{"formula": "amorphous SiO2 with 4.1 OH groups/nm²", "case": "O atom (in C6H15O3Si; bonded to C and Si; one of 2 alike) of the adsorbed product of the step O-H* + Si(OEt)4 → O-Si(OEt)3* + EtOH, 0.69 nm⁻² coverage", "xc": "PBEsol ΔSCF on r2SCAN+rVV10 geometries", "remark": "its lab check passed, but had no case like this; one small patch, and a learned potential made the glass; the surface is metastable, as it has a lower form; the product may have lower forms", "core-level O 1s binding energy (from the vacuum level of the adsorbate-free surface, calibrated to one measured line) [eV]": 537.81, "core-level O 1s binding-energy shift (relative to the substrate's own line) [eV]": -0.35}
{"formula": "hydroxylated monoclinic HfO2(-111) surface (2.3 terminal OH/nm², 2.3 bridging OH/nm²)", "case": "surface O atom (bonded to H and Hf, and to Ga of the adsorbate; accepting an H bond from O; 0.1 Å above the adsorbate-free surface's top heavy atom) beside intact adsorbed GaMe3, 0.76 nm⁻² coverage", "xc": "PBEsol ΔSCF on r2SCAN+rVV10 geometries", "remark": "its lab check passed, but had no case like this", "core-level O 1s binding energy (from the vacuum level of the adsorbate-free surface, calibrated to one measured line) [eV]": 536.69, "core-level O 1s binding-energy shift (relative to the substrate's own line) [eV]": 1.34}